Calculated properties

Q: What does r²SCAN give for Y2MgNi4Ga3 (space group P-4m2)?
A: The bulk modulus B is 106 GPa.

Task: estimate the r²SCAN result for CoGaSn (space group #12).
Answer: bulk modulus B 101 GPa

Q: What does r²SCAN give for Al3AuLa4 (space group #123)?
A: The bulk modulus B is 54 GPa.

Experiment gives CrF3 (R-3c) a bulk modulus of 29.2 GPa.
Task: estimate the r2SCAN+U result for CrF3 (space group Fd-3m).
Answer: bulk modulus B 63 GPa

Task: estimate the r2SCAN+U result for O8Ta2VZn2 (space group #15).
Answer: bulk modulus B 151 GPa

Task: estimate the r²SCAN result for Ge2LaMgPt (space group #119).
Answer: bulk modulus B 100 GPa

Task: estimate the r²SCAN result for BaMnP2Ru (space group #119).
Answer: bulk modulus B 84 GPa

Task: estimate the r²SCAN result for Y8C3OSe3 (space group R-3m).
Answer: bulk modulus B 98 GPa